Computed values

Calculations on zinc substituting for aluminum in aluminum nitride (charge +1, spin 1, about Cs symmetry, nucleus: N with 4 Al at 1.88 to 1.91 Å, 2.98 Å from the atom with the most spin, mean of 3 alike) with HSE06 yield a nitrogen-14 hyperfine interaction tensor eigenvalue closest to zero of -0.40 MHz, a ¹⁴N A-tensor eigenvalue of intermediate magnitude of -0.42 MHz, a ¹⁴N HFC tensor principal value of greatest magnitude of 3.71 MHz and a part of the ¹⁴N hyperfine constant a_iso due to core-electron spin polarization of -1.32 MHz.